Simulation summary

Formula; Space group; System; Theory; Remark; Result
a-Ta2O5 (4.7 OH/nm²); -; "C atom (bonded to H and 2 C; one of 5 alike) of intact adsorbed aniline, θ = 0.79 nm⁻²"; r2SCAN on r2SCAN+rVV10 geometries; "one small patch, and a learned potential made the glass; the surface is metastable, as it has a lower form"; "ground-state Bader charge of C 0.03 e; C Bader charge (core-hole state, incl. hole charge) -1.22 e; adsorbate's uptake of Bader electrons in response to core ionisation (overstates the charge transfer) 0.10; spread of the C 1s initial-state shifts across like atoms (highest minus lowest) 0.20 eV"
hydroxyl-covered m-HfO2(-111) with terminal OH at 2.3/nm², bridging OH at 2.3/nm² and H2O at 2.3/nm²; -; "C atom (in C5H5Mg; bonded to H, 2 C and Mg; one of 5 alike) of the adsorbed product of the step O-H* + MgCp2 → O-Mg(C5H5)* + CpH, θ = 0.76 nm⁻²"; r2SCAN on r2SCAN+rVV10 geometries; the product may have lower forms; "ground-state Bader charge of C -0.16 e; C Bader charge (core-hole state, incl. hole charge) -1.27 e; adsorbate's uptake of Bader electrons in response to core ionisation (overstates the charge transfer) 0.12; spread of the C 1s initial-state shifts across like atoms (highest minus lowest) 0.33 eV"
surface-hydroxylated anatase TiO2(001) (4.7 OH_t/nm²); -; "C atom (bonded to H, 2 C and Hf; one of 5 alike) of intact adsorbed HfCp(NMe2)3, θ = 0.78 nm⁻²"; r2SCAN on r2SCAN+rVV10 geometries; "the real surface's full reconstruction is left out; at best metastable, as a reacted form is lower"; "ground-state Bader charge of C -0.16 e; C Bader charge (core-hole state, incl. hole charge) -1.28 e; adsorbate's uptake of Bader electrons in response to core ionisation (overstates the charge transfer) 0.10; spread of the C 1s initial-state shifts across like atoms (highest minus lowest) 0.17 eV"
4H-CSi; P63mc, no. 186; arsenic-scandium pair (As_Si–Sc_Si), 4H polytype, charge 0, on the Si site with 4 C at 1.89 to 1.90 Å and the Si site with 4 C at 1.88 to 1.89 Å, atom: C with 2 Si at 1.85 Å, 1 As at 1.88 Å and 1 Sc at 2.17 Å, 1.9 Å from the defect; r2SCAN meta-GGA; -; "ground-state Bader charge of C -2.14 e; Bader charge difference Δq of C (defective minus pristine crystal) 0.59 e"
clean h-La2O3(0001) surface; -; C atom (bonded to O and 2 C, and to O of the surface) of intact adsorbed acetylacetone (enol), θ = 0.83 nm⁻²; r2SCAN on r2SCAN+rVV10 geometries; "at best metastable, as a reacted form is lower; a little less sure, as it converged slowly"; "C Bader charge (core-hole state, incl. hole charge) -0.11 e; adsorbate's uptake of Bader electrons in response to core ionisation (overstates the charge transfer) 0.61"
adsorbate-free Co(0001); -; "C atom (in CF; bonded to F, and to 3 Co of the surface) of reacted CF2 (split into CF (on Co) and F (on Co)), θ = 1.19 nm⁻²"; r2SCAN on r2SCAN+rVV10 geometries; other products may be lower; "ground-state Bader charge of C 0.14 e; C Bader charge (core-hole state, incl. hole charge) -0.41 e; local spin magnetic moment on C in the ground state -0.12 μ_B; local spin magnetic moment on C in the core-hole state 0.14 μ_B; adsorbate's uptake of Bader electrons in response to core ionisation (overstates the charge transfer) 1.28"
1 ML H(fcc)/Ru(0001); -; "C atom (in C12H33HfN4, which has no bond to the surface; bonded to 3 H and N; C-N 1.46 Å) of reacted Hf(NEtMe)4 (turned into C12H33HfN4 (with H from the slab, with no bond to the surface)), θ = 0.63 nm⁻²"; r2SCAN on r2SCAN+rVV10 geometries; other products may be lower; ground-state Bader charge of C 0.35 e
bare TiN(100); -; "C atom (in C4H10N; bonded to 2 H, N and C; one of 2 alike) of the adsorbed product of the step SiH2(NEt2)2 → SiH2(NEt2)* + NEt2*, coverage 0.86 per nm²"; r2SCAN on r2SCAN+rVV10 geometries; "the program warned about the relaxation's electronic state; the product may have lower forms; the hole is probably overscreened in this small cell"; "C Bader charge (core-hole state, incl. hole charge) -0.71 e; adsorbate's uptake of Bader electrons in response to core ionisation (overstates the charge transfer) 0.53"
Cl-covered Si(100)-p(2×1) with all dimers doubly occupied (one Cl per dimer Si); -; "C atom (in CH4Al; bonded to 3 H and Al) of reacted AlHMe2 (split into CH4AlCl (with Cl from the slab, on Cl) and CH3 (on Si)), θ = 0.85 nm⁻²"; r2SCAN on r2SCAN+rVV10 geometries; other products may be lower; "ground-state Bader charge of C -0.70 e; C Bader charge (core-hole state, incl. hole charge) -1.33 e; adsorbate's uptake of Bader electrons in response to core ionisation (overstates the charge transfer) 0.16"
bare GaAs (110) substrate; -; "C atom (bonded to 2 H, C and Ga; C-C 1.53 Å, C-Ga 2.06 Å) of intact adsorbed GaEt3, θ = 0.74 nm⁻²"; r2SCAN on r2SCAN+rVV10 geometries; at best metastable, as a reacted form is lower; "ground-state Bader charge of C -0.36 e; C Bader charge (core-hole state, incl. hole charge) -1.23 e; adsorbate's uptake of Bader electrons in response to core ionisation (overstates the charge transfer) 0.27"
OH-terminated m-ZrO2(-111) (4.5 bridging OH nm⁻²); -; C atom (bonded to 3 H and C) of intact adsorbed Si(nPr)Cl3, θ = 0.75 nm⁻²; r2SCAN on r2SCAN+rVV10 geometries; "partly dissociated, with a bond stretched by over 18%; at best metastable, as a reacted form is lower; a bond of the surface opens"; "ground-state Bader charge of C -0.01 e; C Bader charge (core-hole state, incl. hole charge) -1.09 e; adsorbate's uptake of Bader electrons in response to core ionisation (overstates the charge transfer) 0.12"
bare C54-TiSi2(001); -; "C atom (in C9H17N2Zr; bonded to 3 H and N; one of 4 alike) of reacted ZrCp(NMe2)3 (split into C9H17N2Zr (on Si and Ti) and C2H6N (on Ti)), coverage 0.64 per nm²"; r2SCAN on r2SCAN+rVV10 geometries; "the thin slab distorts; the surface is metastable, as it has a lower form; other products may be lower"; "ground-state Bader charge of C 0.29 e; C Bader charge (core-hole state, incl. hole charge) -0.82 e; adsorbate's uptake of Bader electrons in response to core ionisation (overstates the charge transfer) 0.51; spread of the C 1s initial-state shifts across like atoms (highest minus lowest) 0.28 eV"